Relaxed structures from a DFT study of Ga on As's site next to Si on As's site in GaAs (F-43m)

They can include metastable forms and reference structures, such as a clean host or a free molecule. Learned potentials proposed many of the starting structures, and made any amorphous part.

A periodic cell (As126Ga129Si, charge -1), relaxed in HSE06:
256
Lattice="-11.3671 11.3671 11.3671 11.3671 -11.3671 11.3671 11.3671 11.3671 -11.3671" pbc="T T T"
Ga 11.368 8.542 -8.534
As 12.788 7.118 -7.109
As 9.904 9.912 -7.099
Ga 11.281 11.448 -5.764
Ga 11.369 5.696 -5.689
Ga 8.499 8.503 -5.686
Ga 8.492 14.189 -5.65
As 12.789 4.27 -4.267
As 4.256 7.098 -4.257
As 9.945 7.109 -4.265
As 7.097 9.941 -4.258
As 7.085 15.637 -4.253
As 9.904 12.783 -4.229
Ga 11.376 8.55 -2.867
Ga 5.691 2.847 -2.844
Ga 11.369 2.848 -2.847
Ga 17.047 2.846 -2.846
Ga 2.845 5.675 -2.823
Ga 8.527 5.688 -2.844
Ga 14.211 5.697 -2.85
Ga 5.678 8.522 -2.839
Ga 2.839 11.361 -2.836
Ga 8.499 11.37 -2.82
Ga 5.673 14.208 -2.833
As 12.786 1.425 -1.422
As 4.27 4.248 -1.421
As 9.949 4.266 -1.424
As 15.628 4.269 -1.424
As 1.411 7.073 -1.389
As 7.103 7.104 -1.42
As 12.786 7.116 -1.433
As 4.256 9.94 -1.415
As 9.945 9.948 -1.426
As 1.419 12.785 -1.417
As 7.083 12.79 -1.403
As 4.256 15.631 -1.417
Ga 11.365 0.003 0
Ga 2.841 2.84 0.026
Ga 8.526 2.847 -0.002
Ga 14.206 2.847 -0.003
Ga 19.882 2.835 -0.015
Ga 5.677 5.683 0.001
Ga 11.369 5.692 -0.009
Ga 2.845 8.506 0.008
Ga 8.527 8.527 -0.005
Ga 0.001 11.359 0.005
Ga 5.67 11.365 0.01
Ga 2.837 14.209 0.004
Ga 0 17.051 0.001
Ga 2.843 19.872 -0.026
Ga 0.036 5.604 0.079
As 12.784 -1.414 1.428
As 4.322 1.403 1.364
As 9.945 1.422 1.421
As 15.624 1.423 1.42
As 21.287 1.37 1.423
As 7.106 4.264 1.42
As 12.785 4.266 1.417
As -1.416 7.092 1.422
As 4.27 7.105 1.435
As 9.949 7.107 1.417
As 1.42 9.937 1.423
As 7.109 9.952 1.419
As -1.417 12.786 1.424
As 4.255 12.788 1.428
As 1.422 15.634 1.424
As -1.421 18.473 1.421
As 1.439 21.284 1.383
Si 1.517 4.23 1.454
Ga -0.188 3.074 2.609
Ga 5.69 -2.84 2.846
Ga 11.365 -2.843 2.846
Ga 2.835 0.042 2.757
Ga 8.522 0.001 2.845
Ga 14.206 0.002 2.846
Ga 5.67 2.844 2.84
Ga 11.364 2.842 2.841
Ga 17.045 2.842 2.842
Ga 2.841 5.657 2.843
Ga 8.526 5.685 2.836
Ga 14.206 5.686 2.837
Ga 0.003 8.512 2.849
Ga 5.691 8.527 2.837
Ga 11.369 8.53 2.835
Ga 2.838 11.361 2.844
Ga 8.529 11.373 2.837
Ga 0.002 14.211 2.842
Ga 5.681 14.211 2.843
Ga 2.841 17.061 2.842
Ga 19.859 -0.034 2.861
As 4.259 -1.406 4.226
As 12.786 -4.266 4.266
As 9.945 -1.423 4.266
As 15.623 -1.425 4.265
As 7.102 1.423 4.26
As 12.783 1.418 4.266
As 18.454 1.417 4.267
As -1.447 4.26 4.313
As 4.322 4.319 4.28
As 9.945 4.263 4.261
As 15.624 4.263 4.26
As 1.438 7.109 4.267
As 7.132 7.128 4.261
As 12.786 7.105 4.258
As -1.42 9.945 4.259
As 4.266 9.945 4.262
As 9.957 9.958 4.258
As -4.262 12.789 4.26
As 1.424 12.789 4.261
As 7.105 12.79 4.261
As -1.418 15.634 4.26
As 4.262 15.636 4.262
Ga 1.603 1.302 4.382
Ga 2.835 2.926 5.642
Ga 5.68 -5.674 5.684
Ga 11.368 -5.688 5.691
Ga 2.836 -2.802 5.668
Ga 8.523 -2.842 5.691
Ga 14.206 -2.848 5.689
Ga 5.662 0.009 5.674
Ga 11.365 -0.008 5.692
Ga 17.041 -0.008 5.691
Ga 8.522 2.839 5.683
Ga 14.206 2.837 5.681
Ga 0.026 5.698 5.697
Ga 5.726 5.709 5.687
Ga 11.365 5.683 5.68
Ga 17.04 5.685 5.685
Ga -2.84 8.53 5.685
Ga 2.845 8.527 5.69
Ga 8.541 8.539 5.68
Ga 14.205 8.525 5.68
Ga -5.684 11.37 5.683
Ga 0.004 11.366 5.678
Ga 5.683 11.368 5.68
Ga -2.838 14.213 5.678
Ga 2.842 14.214 5.682
As 7.101 -7.1 7.104
As 12.787 -7.107 7.114
As 9.946 -4.267 7.112
As 4.254 -4.244 7.093
As 1.386 -1.373 7.056
As 7.096 -1.414 7.098
As 12.784 -1.433 7.116
As 9.945 1.417 7.106
As 15.623 1.419 7.108
As 4.259 1.458 7.089
As 1.439 4.3 7.134
As 7.118 4.266 7.113
As 12.784 4.255 7.098
As -1.424 7.107 7.104
As 4.273 7.109 7.108
As 9.949 7.107 7.103
As 15.624 7.106 7.103
As -4.261 9.949 7.101
As 1.422 9.95 7.106
As 7.106 9.949 7.102
As -7.101 12.788 7.105
As -1.41 12.792 7.092
As 4.261 12.789 7.102
As -4.258 15.631 7.099
Ga 11.37 -8.533 8.538
Ga 8.528 -5.691 8.534
Ga 11.372 -2.864 8.547
Ga 5.681 -2.837 8.521
Ga 2.836 0.016 8.485
Ga 8.523 -0.007 8.526
Ga 5.69 2.837 8.523
Ga 11.365 2.837 8.526
Ga 0.001 2.85 8.508
Ga -2.842 5.685 8.527
Ga 2.843 5.709 8.545
Ga 8.533 5.683 8.529
Ga 14.205 5.673 8.515
Ga -5.683 8.525 8.522
Ga 0.001 8.527 8.526
Ga 5.684 8.529 8.525
Ga 11.368 8.525 8.523
Ga -8.522 11.361 8.524
Ga -2.826 11.37 8.511
Ga 2.838 11.371 8.525
Ga 8.527 11.366 8.521
As 7.103 -4.262 9.945
As 4.254 -1.409 9.927
As 1.421 1.425 9.932
As -1.421 4.262 9.944
As 4.267 4.265 9.944
As -4.262 7.105 9.946
As 7.105 7.104 9.946
As 12.787 7.088 9.929
As -7.094 9.942 9.941
As -1.418 9.947 9.944
As 4.257 9.948 9.945
As 9.943 9.946 9.944
As -9.929 12.783 9.941
As -4.236 12.79 9.922
As 7.094 12.781 9.94
As 9.951 -7.106 9.958
As 9.946 -1.429 9.95
As 7.112 1.42 9.95
As 9.95 4.26 9.951
As 1.419 7.122 9.962
Ga -5.642 11.363 11.341
Ga 5.686 -5.683 11.366
Ga 8.528 -2.851 11.375
Ga 2.844 -2.834 11.354
Ga 0.002 0.006 11.355
Ga 5.68 -0.001 11.357
Ga -2.844 2.844 11.366
Ga 2.841 2.841 11.356
Ga 8.529 2.839 11.37
Ga -5.684 5.684 11.369
Ga 0 5.683 11.366
Ga 5.683 5.681 11.366
Ga -2.834 8.521 11.368
Ga 2.837 8.535 11.377
Ga 8.525 8.523 11.366
Ga -11.341 11.353 11.353
Ga 5.673 11.365 11.366
As 7.107 -7.108 12.792
As 4.261 -4.259 12.782
As 1.422 -1.417 12.78
As 7.102 -1.421 12.784
As -1.418 1.424 12.783
As 4.262 1.421 12.782
As -4.262 4.263 12.789
As 1.422 4.259 12.784
As 7.105 4.261 12.788
As -7.1 7.106 12.785
As -1.417 7.1 12.79
As 4.256 7.1 12.787
As -4.249 9.937 12.784
As 7.085 9.936 12.781
Ga 8.515 -5.669 14.215
Ga 5.68 -2.838 14.204
Ga 2.842 0.002 14.204
Ga 8.524 -0.002 14.208
Ga 0.002 2.841 14.207
Ga 5.681 2.84 14.206
Ga -2.838 5.68 14.212
Ga 2.837 5.68 14.209
Ga 8.523 5.684 14.206
Ga 5.673 8.516 14.209
As 7.094 -4.256 15.637
As 4.261 -1.419 15.628
As 1.424 1.422 15.629
As -1.417 4.26 15.632
As 4.255 4.255 15.629
As -4.256 7.1 15.631
As 7.083 7.086 15.628
Ga 0.004 0.006 17.051
Ga -2.843 2.843 17.052
Ga 2.838 2.84 17.057
Ga 5.67 5.673 17.053
As 1.422 -1.422 18.468
As -1.42 1.424 18.472

A periodic cell (As126Ga129Si, charge +1, net moment 2 μB), relaxed in DD-r2SCAN (8.6% exact exchange):
256
Lattice="-11.3151 11.3151 11.3151 11.3151 -11.3151 11.3151 11.3151 11.3151 -11.3151" pbc="T T T"
Ga 11.315 8.488 -8.485
Ga 8.488 11.315 -8.486
As 7.076 7.077 -7.074
As 12.728 7.073 -7.068
As 9.902 9.902 -7.07
As 7.072 12.729 -7.071
Ga 5.665 5.668 -5.654
Ga 11.314 5.657 -5.658
Ga 8.488 8.488 -5.656
Ga 14.138 8.489 -5.652
As 7.073 4.244 -4.245
As 12.729 4.241 -4.243
As 4.244 7.076 -4.242
As 9.902 7.072 -4.244
As 15.551 7.075 -4.235
As 7.069 9.902 -4.249
As 4.244 12.724 -4.243
Ga 5.663 2.834 -2.824
Ga 16.973 2.828 -2.83
Ga 2.833 5.671 -2.819
Ga 8.487 5.658 -2.833
Ga 14.14 5.655 -2.826
Ga 5.66 8.489 -2.831
Ga 11.308 8.488 -2.825
Ga 8.481 11.317 -2.839
Ga 5.652 14.149 -2.835
As 1.414 1.417 -1.411
As 4.243 4.245 -1.413
As 9.891 4.232 -1.42
As 15.556 4.242 -1.413
As 1.411 7.078 -1.41
As 7.072 7.07 -1.416
As 12.723 7.072 -1.408
As 4.238 9.897 -1.419
As 9.897 9.918 -1.425
As 1.413 12.724 -1.41
As 7.07 12.736 -1.421
As 4.241 15.56 -1.415
As 1.416 18.385 -1.413
Ga 0 0.003 0.005
Ga 5.659 0.001 0.004
Ga 2.831 2.834 0.006
Ga 8.485 2.817 -0.001
Ga 14.146 2.823 -0.003
Ga 11.321 5.636 -0.02
Ga 0.001 5.662 0.004
Ga 5.659 5.658 0
Ga 16.969 5.655 0.003
Ga 2.826 8.49 0.003
Ga 8.494 8.496 -0.023
Ga 5.641 11.332 -0.02
Ga 2.822 14.149 -0.003
Ga -0.003 16.973 0.002
Ga 14.069 8.487 0.074
As 1.412 -1.413 1.416
As 7.07 -1.416 1.416
As 18.389 -1.413 1.414
As -1.415 1.416 1.416
As 4.238 1.409 1.415
As 9.9 1.406 1.413
As 15.56 1.411 1.412
As 1.412 4.244 1.416
As 7.061 4.225 1.408
As 12.726 4.238 1.417
As 18.386 4.241 1.414
As 9.868 7.048 1.415
As 4.241 7.07 1.413
As 15.552 7.072 1.42
As 1.412 9.902 1.416
As 7.059 9.895 1.392
As -1.417 12.729 1.417
As 4.239 12.732 1.414
As 1.412 15.559 1.416
As -1.413 18.389 1.415
Ga 11.483 8.349 2.66
Ga 8.445 11.394 2.722
Ga 5.652 -2.824 2.832
Ga 11.314 -2.827 2.829
Ga 16.974 -2.827 2.829
Ga 2.825 -0.001 2.833
Ga 8.484 -0.003 2.831
Ga 14.146 -0.005 2.826
Ga -0.001 2.83 2.832
Ga 5.652 2.818 2.832
Ga 11.317 2.815 2.826
Ga 16.976 2.823 2.824
Ga 8.474 5.617 2.832
Ga 14.163 5.636 2.822
Ga -2.829 5.657 2.829
Ga 2.826 5.658 2.831
Ga -0.003 8.488 2.828
Ga 5.648 8.491 2.825
Ga 2.823 11.318 2.828
Ga -0.004 14.145 2.829
Ga 5.646 14.162 2.813
Ga -2.826 16.975 2.83
Ga 2.824 16.977 2.827
As 7.066 -4.237 4.247
As 12.73 -4.238 4.244
As 4.238 -1.414 4.247
As 9.895 -1.416 4.248
As 15.558 -1.415 4.241
As 1.411 1.413 4.245
As 7.066 1.406 4.246
As 12.73 1.406 4.243
As -1.415 4.245 4.242
As 4.236 4.234 4.24
As 9.898 4.222 4.245
As 7.055 7.046 4.224
As -4.243 7.072 4.242
As 1.413 7.074 4.241
As -1.417 9.902 4.241
As 4.24 9.902 4.24
As -4.242 12.734 4.244
As 1.412 12.731 4.243
As 7.074 12.739 4.241
As -1.414 15.56 4.243
As 4.24 15.564 4.249
As 15.563 4.232 4.252
As 12.729 7.048 4.275
Ga 9.888 10 4.256
Ga 5.658 11.311 5.646
Ga 5.654 -5.651 5.662
Ga 11.313 -5.644 5.66
Ga 8.475 -2.825 5.668
Ga 14.144 -2.825 5.658
Ga -0.001 0 5.663
Ga 5.65 -0.003 5.665
Ga 11.312 -0.003 5.659
Ga 16.971 -0.002 5.653
Ga -2.828 2.83 5.655
Ga 2.823 2.822 5.666
Ga 8.481 2.813 5.662
Ga 14.144 2.817 5.658
Ga 5.64 5.636 5.669
Ga 11.311 5.617 5.669
Ga -5.654 5.658 5.656
Ga -0.002 5.66 5.654
Ga 8.482 8.391 5.661
Ga -2.831 8.488 5.655
Ga 2.824 8.487 5.655
Ga -5.648 11.317 5.662
Ga -0.001 11.315 5.655
Ga -2.827 14.145 5.656
Ga 2.829 14.142 5.656
As 7.102 9.899 7.041
As 7.07 -7.069 7.073
As 12.73 -7.054 7.079
As 9.896 -4.237 7.077
As 1.412 -1.413 7.079
As 7.054 -1.416 7.089
As 12.727 -1.416 7.073
As -1.416 1.419 7.07
As 4.237 1.409 7.079
As 9.897 1.406 7.077
As -4.242 4.244 7.07
As 1.413 4.25 7.067
As 7.07 4.235 7.073
As 12.735 4.225 7.082
As 9.92 7.046 7.088
As -7.071 7.07 7.071
As -1.413 7.077 7.067
As 4.242 7.073 7.068
As -4.238 9.902 7.074
As 1.414 9.902 7.07
As -7.066 12.736 7.073
As -1.416 12.729 7.071
As 4.249 12.727 7.068
Ga 11.33 -8.468 8.497
Ga 8.481 -5.651 8.489
Ga 5.631 -2.827 8.512
Ga 11.311 -2.824 8.491
Ga 2.818 0.001 8.504
Ga 8.478 -0.003 8.493
Ga 14.139 0.001 8.484
Ga 0 2.835 8.482
Ga 5.65 2.821 8.493
Ga 11.311 2.818 8.491
Ga 8.474 5.636 8.503
Ga -2.833 5.668 8.478
Ga 2.826 5.655 8.489
Ga 14.143 5.658 8.484
Ga -5.656 8.489 8.483
Ga -0.001 8.488 8.484
Ga 5.665 8.474 8.478
Ga 11.319 8.491 8.495
Ga -8.467 11.332 8.502
Ga -2.825 11.313 8.487
Ga 2.832 11.313 8.481
Ga 8.497 11.311 8.485
Ga 0.004 14.138 8.482
As 9.895 -7.066 9.903
As 7.063 -4.24 9.908
As 4.202 -1.421 9.941
As 9.896 -1.414 9.905
As 1.4 1.426 9.898
As 7.064 1.409 9.906
As 4.241 4.244 9.902
As 9.903 4.234 9.907
As -1.412 4.26 9.889
As -4.245 7.076 9.899
As 1.415 7.076 9.897
As 7.076 7.073 9.901
As -7.068 9.897 9.905
As -1.413 9.9 9.9
As 4.254 9.902 9.889
As 9.903 9.902 9.903
As -4.244 12.724 9.899
As 1.416 12.726 9.898
As 7.075 12.727 9.894
Ga 8.487 -8.488 11.315
Ga 8.48 -2.826 11.32
Ga 0.016 -0.018 11.325
Ga 5.639 0.001 11.325
Ga 11.31 -0.001 11.318
Ga 2.827 2.821 11.316
Ga 8.478 2.822 11.32
Ga -2.851 2.866 11.292
Ga -5.668 5.671 11.31
Ga 0 5.664 11.315
Ga 5.654 5.655 11.317
Ga -8.49 8.49 11.317
Ga -2.83 8.49 11.314
Ga 2.834 8.484 11.309
Ga 8.488 8.487 11.319
Ga 0.002 11.311 11.313
Ga 5.662 11.313 11.312
As 9.897 -4.242 12.73
As 7.064 -1.413 12.732
As 4.245 1.426 12.743
As -1.405 1.461 12.685
As 7.076 4.25 12.73
As -4.25 4.261 12.728
As 1.418 4.251 12.725
As -7.077 7.077 12.732
As -1.415 7.077 12.728
As 4.246 7.076 12.728
As 1.418 9.899 12.725
Si 1.378 -1.33 12.765
Ga 2.818 -0.018 14.127
Ga 8.48 0 14.144
Ga -0.001 2.847 14.144
Ga 5.661 2.835 14.143
Ga -2.832 5.671 14.145
Ga 2.828 5.664 14.143
Ga 5.653 -2.827 14.15
As 1.458 1.461 15.548
As 4.253 -1.397 15.561
As -1.414 4.258 15.557
As 4.254 4.26 15.555
Ga 2.851 -2.819 16.964
Ga 0.106 0.079 17.013
Ga -2.823 2.846 16.966
Ga 2.852 2.866 16.994
As 1.436 -1.42 18.399
As -1.413 1.424 18.385

A periodic cell (As126Ga129Si, net moment 1 μB), relaxed in DD-r2SCAN (8.6% exact exchange):
256
Lattice="-11.3151 11.3151 11.3151 11.3151 -11.3151 11.3151 11.3151 11.3151 -11.3151" pbc="T T T"
Ga 11.315 8.489 -8.49
Ga 8.487 11.316 -8.489
As 7.085 7.087 -7.075
As 12.728 7.074 -7.072
As 9.902 9.904 -7.072
As 7.073 12.729 -7.069
Ga 5.68 5.678 -5.657
Ga 11.312 5.659 -5.66
Ga 8.492 8.495 -5.656
Ga 5.657 11.316 -5.656
Ga 11.311 11.312 -5.651
Ga 8.488 14.138 -5.65
As 7.079 4.249 -4.24
As 12.724 4.247 -4.24
As 4.247 7.076 -4.243
As 9.902 7.072 -4.245
As 7.073 9.904 -4.241
As 4.241 12.732 -4.241
As 9.9 12.726 -4.233
As 7.074 15.551 -4.233
Ga 5.672 2.833 -2.819
Ga 11.314 2.828 -2.828
Ga 2.832 5.664 -2.826
Ga 8.489 5.663 -2.828
Ga 14.146 5.657 -2.829
Ga 5.658 8.488 -2.831
Ga 11.316 8.484 -2.832
Ga 8.486 11.31 -2.817
Ga 5.658 14.138 -2.82
As 1.419 1.417 -1.416
As 7.079 1.412 -1.408
As 12.724 1.416 -1.408
As 4.244 4.244 -1.414
As 9.898 4.241 -1.415
As 15.56 4.242 -1.414
As 7.069 7.073 -1.413
As 12.734 7.074 -1.412
As 4.228 9.893 -1.42
As 9.916 9.898 -1.418
As 7.073 12.725 -1.4
As 4.242 15.558 -1.413
Ga 5.663 -0.001 0.006
Ga 11.313 -0.003 0.005
Ga 2.83 2.829 0.001
Ga 8.488 2.826 0.004
Ga 14.147 2.828 0
Ga 19.804 2.822 -0.008
Ga 11.323 5.649 -0.009
Ga -0.003 5.658 0.002
Ga 5.654 5.657 0
Ga 2.812 8.484 -0.002
Ga 8.494 8.493 -0.016
Ga 5.634 11.316 -0.016
Ga 11.297 11.331 0.021
Ga 2.825 14.147 -0.001
Ga 5.657 16.967 0.007
Ga 2.825 19.803 -0.008
Ga 8.503 14.063 0.088
As 7.075 -1.417 1.419
As 12.728 -1.416 1.418
As 18.39 -1.41 1.409
As 4.242 1.411 1.414
As 9.902 1.414 1.419
As 15.561 1.413 1.412
As 21.215 1.411 1.41
As 1.405 4.236 1.413
As 7.067 4.238 1.412
As 12.731 4.245 1.419
As -1.416 7.072 1.417
As 4.215 7.058 1.405
As 9.89 7.064 1.404
As 1.406 9.902 1.415
As 7.034 9.859 1.417
As 4.238 12.728 1.419
As 7.073 15.55 1.422
As 1.41 15.564 1.408
As 4.239 18.388 1.411
Ga 8.329 11.488 2.641
Ga 11.382 8.459 2.738
Ga 5.655 -2.83 2.829
Ga 16.978 -2.822 2.826
Ga 2.826 -0.002 2.828
Ga 8.488 -0.001 2.832
Ga 14.145 -0.001 2.828
Ga -0.005 2.823 2.829
Ga 5.652 2.825 2.83
Ga 11.315 2.829 2.833
Ga 16.976 2.826 2.827
Ga 2.812 5.647 2.831
Ga -2.826 5.652 2.831
Ga 8.474 5.651 2.829
Ga 14.156 5.655 2.823
Ga -0.004 8.485 2.832
Ga 5.608 8.457 2.836
Ga -2.828 11.317 2.83
Ga 2.817 11.316 2.83
Ga -0.004 14.149 2.825
Ga 5.642 14.158 2.83
Ga -2.825 16.98 2.825
Ga 2.824 16.977 2.824
As 7.071 -4.243 4.242
As 12.735 -4.242 4.244
As 4.243 -1.414 4.242
As 9.902 -1.416 4.243
As 15.561 -1.412 4.243
As 1.405 1.405 4.243
As 7.072 1.415 4.242
As 12.732 1.415 4.243
As -1.416 4.237 4.247
As 4.215 4.219 4.241
As 9.898 4.247 4.242
As 15.563 4.243 4.249
As 7.003 7.017 4.23
As -4.238 7.067 4.247
As 1.404 7.066 4.247
As -1.417 9.897 4.249
As 4.222 9.897 4.247
As -4.238 12.733 4.244
As 1.406 12.733 4.243
As -1.415 15.561 4.24
As 12.734 7.082 4.251
As 7.05 12.723 4.283
As 4.232 15.563 4.252
Ga 10.022 9.863 4.353
Ga 8.391 8.499 5.547
Ga 5.659 -5.656 5.659
Ga 11.319 -5.652 5.663
Ga 2.828 -2.827 5.658
Ga 8.486 -2.83 5.656
Ga 14.146 -2.827 5.656
Ga 5.658 0.001 5.655
Ga 11.315 0.001 5.656
Ga 2.811 2.814 5.664
Ga 8.484 2.831 5.656
Ga 14.14 2.832 5.659
Ga -0.004 5.649 5.666
Ga 5.614 5.622 5.664
Ga -5.651 5.656 5.665
Ga 11.3 5.672 5.657
Ga -2.826 8.476 5.669
Ga 2.814 8.48 5.664
Ga -5.648 11.317 5.663
Ga -0.003 11.314 5.66
Ga 5.624 11.3 5.679
Ga -2.826 14.148 5.659
Ga 2.818 14.145 5.661
As 9.872 7.119 7.022
As 12.742 -7.063 7.075
As 4.243 -4.242 7.073
As 9.9 -4.24 7.073
As 1.417 -1.415 7.074
As 7.075 -1.412 7.068
As 12.728 -1.414 7.07
As 4.246 1.413 7.07
As 9.902 1.417 7.069
As 1.406 4.235 7.082
As 7.068 4.243 7.07
As 12.725 4.254 7.067
As -7.069 7.073 7.073
As -1.417 7.056 7.089
As 4.23 7.066 7.076
As -4.238 9.897 7.077
As 1.406 9.899 7.077
As 7.054 9.893 7.071
As -7.049 12.737 7.083
As -1.416 12.729 7.074
As 4.226 12.734 7.081
Ga 11.324 -8.476 8.488
Ga 8.488 -5.659 8.483
Ga 5.666 -2.83 8.482
Ga 11.31 -2.825 8.486
Ga 2.834 0.003 8.486
Ga 8.488 0.003 8.483
Ga 14.137 0.004 8.482
Ga 0 2.819 8.509
Ga 5.656 2.829 8.488
Ga 11.313 2.836 8.481
Ga -2.824 5.631 8.515
Ga 2.82 5.652 8.493
Ga 8.483 5.679 8.463
Ga 14.143 5.661 8.485
Ga -5.651 8.481 8.492
Ga -0.003 8.48 8.494
Ga 5.643 8.483 8.49
Ga 11.309 8.506 8.453
Ga -8.467 11.323 8.493
Ga -2.826 11.312 8.491
Ga 2.818 11.314 8.493
Ga 8.498 11.314 8.458
Ga 5.659 14.142 8.484
As 9.901 -7.069 9.902
As 7.075 -4.244 9.899
As 12.721 -4.243 9.898
As 4.259 -1.411 9.893
As 9.899 -1.411 9.9
As 1.423 1.4 9.904
As 7.077 1.417 9.897
As 12.726 1.419 9.899
As -1.424 4.203 9.944
As 4.243 4.243 9.902
As 9.899 4.259 9.885
As -4.24 7.063 9.909
As 1.407 7.065 9.908
As 7.071 7.077 9.895
As 12.721 7.084 9.881
As -7.062 9.899 9.906
As -1.415 9.897 9.907
As 4.233 9.901 9.905
As 9.901 9.905 9.889
As 7.078 12.723 9.886
Ga 5.668 -5.665 11.313
Ga 2.862 -2.84 11.304
Ga 8.488 -2.829 11.315
Ga 5.665 0.004 11.316
Ga 11.311 0.004 11.313
Ga 2.823 2.83 11.318
Ga 8.487 2.839 11.306
Ga 0.003 5.64 11.326
Ga 5.658 5.659 11.311
Ga 11.314 5.667 11.302
Ga -2.826 8.48 11.323
Ga 2.823 8.482 11.319
Ga 8.488 8.492 11.306
Ga 5.661 11.315 11.307
As 7.078 -7.079 12.728
As 4.259 -4.248 12.732
As 1.459 -1.4 12.699
As 7.076 -1.414 12.73
As 4.256 1.422 12.725
As 9.899 1.42 12.725
As 1.425 4.247 12.744
As 7.078 4.25 12.725
As -1.414 7.064 12.734
As 4.251 7.079 12.728
As 9.902 7.078 12.723
As -9.901 9.901 12.725
Si -1.329 1.374 12.78
Ga -0.004 2.811 14.138
Ga 5.667 2.835 14.142
Ga 2.839 5.663 14.142
Ga 0 8.48 14.146
Ga 5.667 -2.828 14.15
Ga 2.845 0.018 14.152
Ga -2.826 5.649 14.154
As 4.255 -1.41 15.56
As 1.502 1.498 15.564
As -1.395 4.25 15.563
As 4.28 4.275 15.556
Ga 0.08 0.083 16.911
Ga 2.838 -2.81 16.981
Ga -2.804 2.838 16.974
Ga 2.89 2.873 16.988
As 1.427 -1.384 18.382
As -1.388 1.423 18.38
As -4.242 4.24 18.384
Ga 0.002 0.001 22.622
